First-principles data

[DFT (LDA)] RbKH2 (space group R-3m), Ba substituting for K, 1 in 7: calculated widest gap in the density of states around EF = 2.453 eV, calculated E_gap (HOMO-LUMO) = 0.000 eV
[DFT (LDA)] Fe2P-type Pd₂Ge (101̄0) surface, 17.3 Å thick: surface energy σ = 1.73 J m-2
[DFT-HSE06] ScInN2 (space group R-3m), (11-20) surface, 8.2 Å film: valence band maximum below the vacuum level = 4.31 eV
[DFT-PBE] trigonal Cd₆S₅Se (space group P3m1, No. 156), indium-on-cadmium substitution (In(Cd)) (site 3 of 6), 1/18 substitution: energy of substitution = 0.68 eV
[RPBE] Ga3AlP2As2 (space group Cm), (010) surface, 7.9 Å film: calculated minimum direct band gap = 1.612 eV
[SevenNet-0 (machine-learned potential)] In2GaAlO6 (space group R3), neutral In-on-Al antisite, 40-atom cell, from the pure elements: defect formation energy = 3.69 eV
[DFT-r2SCAN] monoclinic HfZrS₂Se₂ (space group Cm, No. 8), nanosheet, number of layers: 1 (remark: doubtful): electron affinity χ = 5.14 eV
[DFT (LDA)] tetragonal ZrGa₃ (100) surface (space group I4/mmm, No. 139), 7.8 Å thick: near-Fermi-level density of states (DOS, window half-width ≈ 0.2 eV) = 0.629 states/eV per atom